Hf2Si2O5N2 with an amorphous structure, reaction Hf-O + HCl → Hf-Cl + H-O of one molecule with one Hf-O bond, at one 2.02 Å bond picked for a low transition state, with the attacked Hf bonded to 3 O and 2 N, and the leaving O to 1 Si and 1 Hf at an angle of 104° to the bond / r2SCAN on r2SCAN+rVV10 geometries (remark: barely checked against measurements; a learned potential made the glass; probably about 0.2 eV too low, to judge by coupled cluster on molecules; the search is unsure in glasses with a metal; the attacked bond doesn't fully break) / transition-state energy relative to the gas-phase molecule and pristine glass 0.58 eV / activation barrier ΔE‡ referenced to the molecule's most stable precursor state at the bond 0.08 eV
organosilicate glass (SiCOH) with one methyl group to three Si (modelled as Si30C10O55H30), reaction Si-CH3 + HBr → Si-Br + CH4 of one molecule with one Si-CH3 bond, at one 1.83 Å bond picked as typical, with the attacked Si bonded to 3 O and 1 C, and the leaving C to 3 H and 1 Si at angles of 110°, 110° and 112° to the bond / r2SCAN on r2SCAN+rVV10 geometries (remark: barely checked against measurements; the glass is a bond-switching model; probably about 0.2 eV too low, to judge by coupled cluster on molecules) / transition-state energy relative to the gas-phase molecule and pristine glass 1.94 eV / activation barrier ΔE‡ referenced to the molecule's most stable precursor state at the bond 1.59 eV
3/4-ML F-covered GaN(0001) (ML = one F per top Ga), ligand transfer F* + Hhfac → hfac* + HF, which hands hfac to a top Ga atom (originally bonded to 3 N and 3 F), cell area 1.40 nm² / rev-vdW-DF2//r2SCAN+rVV10 (remark: r2SCAN+rVV10 missed its lab check on barriers; a higher saddle may lie on the way; the polar slab has an unscreened field) / transition state energy with respect to the separated reactants -1.08 eV
α-cristobalite SiO2(101) terminated by 4.9 non-geminal single silanol groups per nm², reaction O-ZnMe* + O3 → O-Zn(OOOMe)* (oxidant's insertion; following O-H* + ZnMe2 → O-ZnMe* + CH4; the grafted Zn is bonded to one O of the surface), surface supercell of 1.63 nm² / HSE06-D3(BJ)//r2SCAN+rVV10 (remark: not checked against measurements; a spin crossing wasn't calculated; one determinant describes ozone poorly) / ETS relative to separated reactants -0.45 eV / reverse barrier height Eb,rev 2.23 eV